Computed values

Compound & Space group & Method & Remark & Result \\
\hline
orthorhombic Ga$_{2}$Al$_{2}$As$_{3}$Sb & Fmm2, no. 42 & HSE & - & harmonic average of the effective mass of holes over crystal directions 0.181 m0 \\
Sr4PbTe5 & I4/mmm & r²SCAN & - & harmonic average of the effective mass of holes over crystal directions 0.242 m0 \\
monoclinic Pb2Ge2SeSTe2 & No. 6 & GGA-PBEsol & doubtful & harmonic average of the effective mass of holes over crystal directions 0.134 m0 \\
monoclinic Cs$_{3}$RbPb$_{4}$I$_{12}$ & Pm, no. 6 & r²SCAN & doubtful & harmonic average of the effective mass of holes over crystal directions 0.962 m0 \\
AlBPSb & P3m1 & GGA-PBEsol & - & harmonic average of the effective mass of holes over crystal directions 0.276 m0; G$_{H}$ 58.70 GPa; Young's modulus (Voigt–Reuss–Hill average) 144.9 GPa; elastic stiffness coefficient c$_{11}$ 181.5 GPa; elastic stiffness coefficient c$_{12}$ 48.94 GPa \\
monoclinic CsK$_{2}$Co$_{3}$Se$_{6}$ & C2/m, no. 12 & PBEsol+U & - & harmonic average of the effective mass of holes over crystal directions 0.428 m0; mixing enthalpy with respect to R$\bar{3}$m KCoSe$_{2}$ and R$\bar{3}$m CsCoSe$_{2}$ 8.635 meV/atom \\
monoclinic MgAlSiN$_{3}$ & P2$_{1}$, no. 4 & r2SCAN+rVV10 & - & harmonic average of the effective mass of holes over crystal directions 1.425 m0 \\
trigonal CaZn$_{2}$P$_{2}$ & P$\bar{3}$m1, no. 164 & rev-vdW-DF2 & - & harmonic average of the effective mass of holes over crystal directions 0.213 m0 \\
rhombohedral FeInF$_{6}$ & R$\bar{3}$, no. 148 & r2SCAN+rVV10 & not the ground state; doubtful & harmonic average of the effective mass of holes over crystal directions 2.321 m0 \\
trigonal LaZrSbO$_{6}$ & P312, no. 149 & mTASK & - & harmonic average of the effective mass of holes over crystal directions 1.781 m0 \\
CsRbZn2I6 & Cm & LDA & doubtful: it relaxed to a cell whose proportions differ from the given one's by over 8% & harmonic average of the effective mass of holes over crystal directions 0.715 m0; Γ-point frequency of the computational cell's topmost phonon branch 205.4 1/cm; mixing enthalpy with respect to Cmc21 CsZnI$_{3}$ and Cmc21 RbZnI$_{3}$ 0.199 meV/atom \\
tetragonal AgMg$_{2}$GaS$_{4}$ & I$\bar{4}$2m, no. 121 & mBJ & - & harmonic average of the effective mass of holes over crystal directions 2.507 m0 \\
Rb2ZrF6 & Fm-3m & r²SCAN & doubtful & harmonic average of the effective mass of holes over crystal directions 7.097 m0 \\
monoclinic BiNbO$_{4}$ & P2/c, no. 13 & r²SCAN & - & harmonic average of the effective mass of holes over crystal directions 0.881 m0 \\
monoclinic Ca$_{2}$AlSbO$_{6}$ & C2/m, no. 12 & GGA-PBEsol & doubtful & harmonic average of the effective mass of holes over crystal directions 1.600 m0 \\
tetragonal BaWS$_{4}$ & I4$_{1}$/a, no. 88 & rMS-RPBEl & - & harmonic average of the effective mass of holes over crystal directions 1.667 m0 \\
rhombohedral PbB$_{2}$ZrS$_{6}$ & R$\bar{3}$, no. 148 & LDA & - & harmonic average of the effective mass of holes over crystal directions 0.508 m0 \\
rhombohedral Mg$_{4}$ZnO$_{5}$ & R$\bar{3}$m, no. 166 & AM05 & - & harmonic average of the effective mass of holes over crystal directions 1.180 m0 \\
rhombohedral Rb$_{4}$KH$_{5}$ & R$\bar{3}$m, no. 166 & r²SCAN & doubtful & harmonic average of the effective mass of holes over crystal directions 1.024 m0 \\
monoclinic Be$_{2}$Ge$_{2}$PAs$_{3}$ & C2, no. 5 & SCAN+rVV10 & - & harmonic average of the effective mass of holes over crystal directions 0.200 m0 \\
monoclinic LiY$_{2}$RuO$_{6}$ & P2$_{1}$/c, no. 14 & SOGGA & not the ground state; doubtful: the gap is so narrow that the bands may be inverted & harmonic average of the effective mass of holes over crystal directions 2.127 m0 \\
cubic TiPdPb & F$\bar{4}$3m, no. 216 & TASK & - & harmonic average of the effective mass of holes over crystal directions 0.705 m0 \\
Ba3SSe2 & Immm & GGA-PBEsol & - & harmonic average of the effective mass of holes over crystal directions 0.491 m0; G$_{H}$ 23.76 GPa; Young's modulus (Voigt–Reuss–Hill average) 60.01 GPa; Poisson's ratio from the Hill-averaged bulk and shear moduli 0.263; longitudinal acoustic velocity (polycrystalline average) 3.881 km s⁻¹ \\
Mg2Cd4SeS3Te2 & P1 & r²SCAN & doubtful & harmonic average of the effective mass of holes over crystal directions 0.402 m0 \\
orthorhombic Mg$_{2}$ZnS$_{2}$Se & Cmc2$_{1}$, no. 36 & GGA-PBEsol & - & harmonic average of the effective mass of holes over crystal directions 0.579 m0; G$_{H}$ 20.17 GPa; Young's modulus (Voigt–Reuss–Hill average) 54.41 GPa; Poisson's ratio from the Hill-averaged bulk and shear moduli 0.348; longitudinal acoustic velocity (polycrystalline average) 5.240 km s⁻¹; polycrystalline shear wave velocity 2.527 km s⁻¹ \\
rhombohedral MgY$_{2}$GeO$_{6}$ & R$\bar{3}$, no. 148 & GGA-PBEsol & doubtful & harmonic average of the effective mass of holes over crystal directions 1.108 m0 \\
monoclinic KNaYScTe$_{4}$ & P2/m, no. 10 & r²SCAN & - & harmonic average of the effective mass of holes over crystal directions 0.338 m0; Γ-point frequency of the computational cell's topmost phonon branch 216.6 1/cm; mixing enthalpy with respect to P2/m K$_{2}$YScTe$_{4}$ and P2/m Na$_{2}$YScTe$_{4}$ 21.78 meV/atom \\
trigonal In$_{3}$Ga$_{3}$P$_{5}$As & P3m1, no. 156 & GGA-PBEsol & doubtful: the gap is so narrow that the bands may be inverted & harmonic average of the effective mass of holes over crystal directions 0.140 m0 \\
hexagonal BaSrZr$_{2}$O$_{6}$ & P$\bar{6}$m2, no. 187 & GGA-PBEsol & - & harmonic average of the effective mass of holes over crystal directions 1.826 m0; Γ-point frequency of the computational cell's topmost phonon branch 847.7 1/cm \\
cubic Ca$_{2}$Br$_{3}$F & Pn$\bar{3}$m, no. 224 & HSE & - & harmonic average of the effective mass of holes over crystal directions 0.675 m0 \\
trigonal Li$_{3}$Lu$_{2}$ScSe$_{6}$ & P$\bar{3}$1m, no. 162 & WC & - & harmonic average of the effective mass of holes over crystal directions 0.357 m0 \\
rhombohedral CaGa$_{4}$P$_{4}$S & R3m, no. 160 & r2SCAN+D3(BJ)-ATM & - & harmonic average of the effective mass of holes over crystal directions 0.281 m0 \\